Computed values

[r²SCAN+D3(BJ)-ATM] ThP2S6 (space group P42/m), neutral P vacancy, 36-atom cell: calculated HOMO-LUMO energy gap ΔE_HL = 0.903 eV
[HSE12] RhIn₂ (space group P4/mmm, no. 123), Ru replacing Rh (RuRh), substituted fraction x = 1/8: mean density of states in a window of roughly ±0.4 eV centred on E_F = 0.362 states/eV per atom
[HISS] Sr2Sc2Bi2S (space group I4/mmm), (100) surface, 12.2 Å film (remark: doubtful: it includes the strain energy of another functional's geometry): surface energy γ = 0.57 J/m^2
[DFT (PBEsol)] Ta₃W₂Fe (space group P4/mmm, no. 123), Cu replacing Fe (CuFe), substituted fraction x = 1/4: energy of substitution = 0.89 eV
[DFT (PBEsol)] Zn8S3Se4Te (space group Pm), neutral Se interstitial, 32-atom cell, from the pure elements: formation energy E_f = 2.30 eV
[rSCAN] Ti6TlSnC2 (space group Fm-3m): mean density of states in a window of roughly ±0.4 eV centred on E_F = 0.860 states/eV per atom
[DFT (PBEsol)] InGaAl₃P₅ (space group R3m, no. 160): frequency of the lowest Γ-point optical mode (negative values denote imaginary frequencies) = 48.15 1/cm
[r2SCAN meta-GGA] MnCo2Al4 (space group R-3m), neutral Al interstitial, 42-atom cell: mean density of states in a window of roughly ±0.4 eV centred on E_F = 0.342 states/eV per atom, net spin magnetic moment per cell = 0.000 Bohr magnetons, maximum local spin moment = 3.198 Bohr magnetons
[HSE06 hybrid DFT] stannite copper cadmium germanium selenide (space group I4̄2m, no. 121), Bi replacing Cd (BiCd), substituted fraction x = 1/5: calculated largest gap near E_F = 0.809 eV, calculated HOMO-LUMO energy gap ΔE_HL = 0.169 eV, net spin magnetic moment per cell = 0.999 Bohr magnetons, maximum local spin moment = 0.246 Bohr magnetons; vs lab value: undoped Cu2CdGeSe4 (stannite, I-42m): band gap = 1.29 eV (300 K, indirect)
[DFT (PBEsol)] VNi₂Ga (space group I4/mmm, no. 139): a-axis length = 3.933 angstrom, lattice constant c = 6.058 angstrom, D_calc = 8.435 g/cm3, ⟨d_NN⟩ = 2.482 angstrom, closest atom–atom distance = 2.482 angstrom
[HSE06 hybrid DFT] Mg₃PdAl₃Sn₂ (space group P6̄2m, no. 189): calculated E_gap = 0.00 eV
[DFT (PBEsol)] TlSbO₄ (space group Cmmm, no. 65): V/N = 13.3 Å3/atom